{"compound": "BAl5N5P", "space_group": "P3m1, #156", "system": "+1.6% uniaxial deformation along [0001]", "method": "LDA", "average Poisson strain [%]": -0.276}
{"compound": "FeCoPtNi", "space_group": "Pmmm", "system": "-1.6% uniaxial strain along [001]", "method": "PBEsol", "remark": "doubtful", "average Poisson strain [%]": 0.547}
{"compound": "Ba2FeTaO6", "space_group": "P4/mmm, #123", "system": "-3% uniaxial deformation along [110]", "method": "r2SCAN", "remark": "not the ground state", "average Poisson strain [%]": 0.959}
{"compound": "Mg2Zn3O5", "space_group": "R3m, #160", "system": "-3% uniaxial deformation along [0001]", "method": "PBE", "average Poisson strain [%]": 0.821}
{"compound": "Fe5Co6Pt2Ni", "space_group": "P4mm", "system": "+1.5% uniaxial strain along [110]", "method": "PBEsol", "average Poisson strain [%]": -0.488}
{"compound": "Pr2CN2O2", "space_group": "P-3m1, #164", "system": "+0.75% uniaxial deformation along [11-20]", "method": "PBEsol", "average Poisson strain [%]": -0.211}
{"compound": "HfZrN2", "space_group": "P-6m2, #187", "system": "-0.75% uniaxial deformation along [1-100]", "method": "PBEsol", "average Poisson strain [%]": 0.166}
{"compound": "Nb2CN", "space_group": "P4/nmm", "system": "-0.8% uniaxial strain along [001]", "method": "r2SCAN", "average Poisson strain [%]": 0.128}